Compound & Symmetry & Functional & Remark & Result \\
\hline
LiVRhGa & F-43m & r²SCAN & - & electron density of states mass 1.4 m_e; effective density of conduction states at 300 K 4.2e+19 per cm³; distance to the next conduction band 0.50 eV; hole mass 0.34 m_e; hole density of states mass 1.1 m_e; effective density of valence states at 300 K 2.8e+19 per cm³ \\
Sr$_{3}$Ga$_{2}$Sn$_{4}$ intermetallic & C2/m & r²SCAN & - & mean Bader basin volume (Sr) 21.5 Å³; mean Bader basin volume (Ga) 23.3 Å³; mean Bader basin volume (Sn) 38.9 Å³ \\
As1 Br1 Hg1 S2 & P2$_{1}$/m & HSE & - & theoretical band gap 1.6 eV \\
Hf3CoTe & P21/m & r²SCAN & - & states at the Fermi level 0.77 per eV per atom \\
TiPtCuGa intermetallic & F$\bar{4}$3m & r²SCAN & - & formation energy -0.6 eV per atom \\
Ca2Au3Ge & Pmm2 & r²SCAN & - & elastic constant (C11) 62.9 GPa; elastic constant (C12) 37.9 GPa; elastic constant (C13) 44.0 GPa; elastic constant (C22) 152 GPa; elastic constant (C23) 80.1 GPa; elastic constant (C33) 147 GPa \\
Ca$_{2}$Zn$_{15}$Al$_{2}$ intermetallic & R$\bar{3}$m & r²SCAN & - & volume 16 Å³ per atom \\
terbium iridium silicide TbIrSi$_{3}$ & I4mm & r²SCAN & metallic, and in good metals electrons carry most of the heat & bulk over shear modulus 2.10; longitudinal sound speed 5.19 km/s; transverse sound speed 2.80 km/s; mean sound speed 3.13 km/s; Debye temperature 361 K; minimum lattice thermal conductivity 0.91 W/(m K) \\
Ba3 Br4 Eu1 F4 & P4mm & r2SCAN+rVV10 & - & energy above hull 12 meV/atom; cohesive energy 4.97 eV/atom; density 5.54 g/cm³ \\
C1 Ge1 La1 Ru2 & Cmcm & r²SCAN & - & mean Bader charge (La) 1.65 e; mean Bader charge (Ru) -0.20 e; mean Bader charge (Ge) -0.22 e; mean Bader charge (C) -1.03 e \\
TaVAl intermetallic & Amm2 & r²SCAN & - & log moment slope with log volume 7.30; hydrostatic bulk modulus 173 GPa \\
Ge1 La1 Pd1 Si2 & I4mm & r²SCAN & metallic, and in good metals electrons carry most of the heat & bulk over shear modulus 2.05; longitudinal sound speed 5.16 km/s; transverse sound speed 2.80 km/s; mean sound speed 3.13 km/s; Debye temperature 348 K; minimum lattice thermal conductivity 0.84 W/(m K) \\
lanthanum holmium sulfide LaHoS$_{3}$ & P2$_{1}$/m & r²SCAN & 4f levels left out & energy above hull 0.0 meV/atom; density 5.61 g/cm³ \\
CuZn2Ga8 & C2/m & r²SCAN & - & states at the Fermi level 0.26 per eV per atom \\
Al1 In1 Se2 Te2 Zn1 & P1 & r2SCAN+rVV10 & - & nearest neighbours (Al–Se) 2.41 Å; nearest neighbours (Zn–Se) 2.48 Å; nearest neighbours (In–Se) 2.62 Å; nearest neighbours (Al–Te) 2.63 Å \\
silver zinc indium sulfide Ag$_{2}$ZnInS$_{4}$ & I$\bar{4}$ & r²SCAN & - & plasma frequency 2.17 eV; rms Fermi velocity 2.34 ×10⁵ m/s; resistivity times mean free path 27.5 ×10⁻¹⁶ Ω m²; lowest plasma frequency 2.16 eV; highest plasma frequency 2.18 eV; resistivity times mean free path along best axis 26.2 ×10⁻¹⁶ Ω m² \\
zirconium vanadium indium carbide Zr$_{4}$V$_{2}$In$_{3}$C$_{3}$ & C2/c & r²SCAN & - & electrons per atom (filled shells, In 5p) 2.2; band centre from the Fermi level (filled shells, In 5p) -2.84 eV; electrons per atom (filled shells, C 2p) 3.3; band centre from the Fermi level (filled shells, C 2p) -3.77 eV \\
Ti8NiRh3 & P4/mmm & r²SCAN & - & reflectance (450 nm) 53 %; reflectance (550 nm) 63 %; reflectance (633 nm) 60 %; reflectance (650 nm) 59 % \\
At4 Ca1 Fr2 & I4/mmm & r2SCAN+rVV10 shifted to the HSE06 gap & - & refractive index at long wavelengths 1.91; electronic permittivity 3.64; refractive index at 589 nm 1.98; birefringence at long wavelengths 0.007; birefringence at 589 nm 0.006; Abbe number 18 \\
titanium tin nitride Ti$_{3}$SnN$_{2}$ & P6$_{3}$/mmc & r²SCAN & - & bulk modulus 182 GPa \\
B-type gadolinium pyrosilicate & - & r²SCAN & - & electron density of states mass 28 m_e; effective density of conduction states at 300 K 3.8e+21 per cm³; distance to the next conduction band of its spin 0.00 eV; distance to the conduction bottom of the other spin 0.14 eV; hole mass 11 m_e; hole density of states mass 5.9 m_e \\
Tl3Mg2PaS6 & C2/m & r²SCAN & - & field gradient Vzz (Mg) 0.176 ×10²¹ V/m²; field gradient's asymmetry (Mg) 0.31; quadrupole coupling size (Mg) 0.846 MHz; highest NQR line (Mg) 0.249 MHz; field gradient Vzz (Pa) 9.04 ×10²¹ V/m²; field gradient's asymmetry (Pa) 0.07 \\
calcium tin germanide Ca$_{2}$SnGe$_{2}$ & P4/mbm & r²SCAN & - & theoretical band gap with spin-orbit coupling 0.00 eV \\
ScPtGaAl & Amm2 & r²SCAN & - & formation energy -1.0 eV per atom \\